An isolated sheet of SnPtSe4 was studied in DFT-PBEsol, where its electron affinity χ equals 4.66 eV.
Br incorporated on the O sublattice in diiron trioxide in R-3c (1 of 24 replaced) was studied in r2SCAN+rVV10 (remark: doubtful: the cells may be in different spin or electronic states, so their differences needn't come from the stated change), where its total spin moment per cell equals 79 Bohr magnetons.